- BaCa₂As₂(100) surface in Cmc2₁, orthorhombic, 9.3 Å film: DFT (PBEsol) electron affinity (EA) 2.6 eV
- ordered Ga₀.₈Al₀.₂P₀.₈As₀.₂(100) surface in Imm2, orthorhombic, 7.8 Å film: DFT (PBEsol) electron affinity (EA) 4.2 eV
- TiO₂(B) in C2/m, monoclinic, (100) slab, 11.5 Å film: DFT (r2SCAN) electron affinity (EA) 4.6 eV; vs expt.: TiO2 (rutile, P42/mnm): electron affinity 4 eV (single crystal, vacuum-reduced n-type, derived using Au work function 4.9 eV, Au Schottky barrier height)
- ordered In₀.₂₅Ga₀.₅Al₀.₂₅P(010) surface in Cm, monoclinic, 7.8 Å film: DFT (r2SCAN) electron affinity (EA) 3.7 eV